{"compound": "Si(111) slab with a single H atom adsorbed on every top-layer atom", "system": "band of the bend of SiH bonded to three Si (10 modes per cell) at the reacting site before the step Si-H* + Hf(NEtMe)4 → Si-Hf(NEtMe)3* + HNEtMe, 1.2 nm² cell", "method": "rev-vdW-DF2", "intensity-weighted band center in the harmonic approximation [cm⁻¹]": 601}